Calculated properties

compound & symmetry & system & functional & result \\
\hline
GeGa$_{2}$O$_{4}$ & Ama2 & -2% biaxial strain in the (010) plane & GFN1-xTB (tight binding) & atomic volume 15.3 Å^3/atom \\
GaAl$_{2}$BN$_{4}$ & I$\bar{4}$ & -1% biaxial strain in the (001) plane & SOGGA & energy difference ΔE with respect to the unstrained lattice 2.068 meV per atom; mean in-plane stress σ$_{∥}$ (positive = tensile) -3.472 GPa \\